First-principles data

C40 TaSi₂ (space group P6₄22, hexagonal)
functional: r2SCAN
ω_p (E ∥ a): 3.4 eV
ω_p (E ∥ c): 4.2 eV
experiment: plasma energy 3.45 eV (optical)

CrSi2-type HfSn₂
functional: PBEsol with spin–orbit coupling
Drude plasma frequency: 4.5 eV
⟨v_F²⟩^(1/2): 0.64 ×10⁶ m/s
electronic density of states N(E_F) for both spin directions: 0.42 per eV per atom
electron-phonon coupling strength: 0.34
transport e-ph coupling strength (λ_tr): 0.35
phonon energy at which the cumulative transport electron-phonon coupling reaches half its total: 12 meV

C14 Laves phase CsNa2 (space group P63/mmc)
functional: r2SCAN
Drude plasma frequency: 2.8 eV
⟨v_F²⟩^(1/2): 0.55 ×10⁶ m/s
electronic density of states N(E_F) for both spin directions: 0.56 per eV per atom
electron-phonon coupling strength: 0.23
transport e-ph coupling strength (λ_tr): 0.22
phonon energy at which the cumulative transport electron-phonon coupling reaches half its total: 9.4 meV

rhombohedral Sr₂Pd₃Ag (space group R3̄m, rhombohedral)
functional: r2SCAN
ω_p (E ∥ a): 3.8 eV
ω_p (E ∥ c): 4.2 eV

trigonal TiMnAs₂ (space group P3̄m1, trigonal)
functional: PBEsol
ω_p for majority-spin electrons: 3.0 eV
majority-spin density of states at the Fermi level: 0.29 per eV per atom
majority-spin electron–phonon coupling constant λ: 0.38
electron–phonon transport coupling constant λ_tr for majority-spin carriers: 0.43
Drude plasma energy ħω_p in the minority-spin channel: 2.2 eV
minority-spin density of states at the Fermi level: 0.45 per eV per atom

tetragonal Nb₂AuSn (space group I4/mmm, tetragonal)
functional: r2SCAN
ω_p (E ∥ a): 5.2 eV
ω_p (E ∥ c): 3.4 eV

tetragonal GdRh₂B₂C (space group I4/mmm, tetragonal)
functional: PBEsol
ω_p for majority-spin electrons: 3.4 eV
majority-spin density of states at the Fermi level: 0.19 per eV per atom
majority-spin electron–phonon coupling constant λ: 0.39
electron–phonon transport coupling constant λ_tr for majority-spin carriers: 0.39
Drude plasma energy ħω_p in the minority-spin channel: 3.0 eV
minority-spin density of states at the Fermi level: 0.20 per eV per atom

Sc2O (space group I41/amd)
functional: r2SCAN
Drude plasma frequency: 2.6 eV
⟨v_F²⟩^(1/2): 0.33 ×10⁶ m/s
electronic density of states N(E_F) for both spin directions: 0.37 per eV per atom
electron-phonon coupling strength: 0.27
transport e-ph coupling strength (λ_tr): 0.30
phonon energy at which the cumulative transport electron-phonon coupling reaches half its total: 26 meV

ScIr2In (space group P4/mmm)
functional: r2SCAN
Drude plasma frequency: 3.3 eV
⟨v_F²⟩^(1/2): 0.60 ×10⁶ m/s
ω_log: 12 meV
ħω̄_2: 17 meV
product λ⟨ω²⟩ of electron-phonon coupling strength and mean-square phonon energy: 30 meV²
λ-weighted median phonon energy: 13 meV

hexagonal Y₃PdZn₃Si₂ (space group P6̄2m, hexagonal)
functional: r2SCAN
ω_p (E ∥ a): 2.6 eV
ω_p (E ∥ c): 3.4 eV

tetragonal Cu₃SbSe₄ (space group I4̄2m, tetragonal)
functional: PBEsol with spin–orbit coupling
Drude plasma frequency: 2.2 eV
⟨v_F²⟩^(1/2): 0.37 ×10⁶ m/s
ω_log: 10 meV
ħω̄_2: 14 meV
product λ⟨ω²⟩ of electron-phonon coupling strength and mean-square phonon energy: 51 meV²
λ-weighted median phonon energy: 8.7 meV

hexagonal BaPt (space group P6₃/mmc, hexagonal)
functional: r2SCAN
Drude plasma frequency: 2.3 eV
⟨v_F²⟩^(1/2): 0.53 ×10⁶ m/s
ω_log: 7.4 meV
ħω̄_2: 8.5 meV
product λ⟨ω²⟩ of electron-phonon coupling strength and mean-square phonon energy: 9.1 meV²
λ-weighted median phonon energy: 7.4 meV

tetragonal NdMg₁₂ (space group I4/mmm, tetragonal)
functional: r2SCAN
Drude plasma frequency: 4.3 eV
⟨v_F²⟩^(1/2): 0.71 ×10⁶ m/s
ω_log: 17 meV
ħω̄_2: 21 meV
product λ⟨ω²⟩ of electron-phonon coupling strength and mean-square phonon energy: 94 meV²
λ-weighted median phonon energy: 18 meV

rhombohedral Li₅Tl₂ (space group R3̄m, rhombohedral)
functional: PBEsol with spin–orbit coupling
ω_p (E ∥ a): 5.4 eV
ω_p (E ∥ c): 4.7 eV

IrGe (space group Pnma)
functional: PBEsol with spin–orbit coupling
Drude plasma frequency: 4.5 eV
⟨v_F²⟩^(1/2): 0.45 ×10⁶ m/s
ω_log: 8.9 meV
ħω̄_2: 14 meV
product λ⟨ω²⟩ of electron-phonon coupling strength and mean-square phonon energy: 150 meV²
λ-weighted median phonon energy: 8.2 meV

orthorhombic La₂Mg₄RhAg (space group Amm2, orthorhombic)
functional: r2SCAN
Drude plasma frequency: 3.0 eV
⟨v_F²⟩^(1/2): 0.40 ×10⁶ m/s
electronic density of states N(E_F) for both spin directions: 0.52 per eV per atom
electron-phonon coupling strength: 0.36
transport e-ph coupling strength (λ_tr): 0.37
phonon energy at which the cumulative transport electron-phonon coupling reaches half its total: 9.1 meV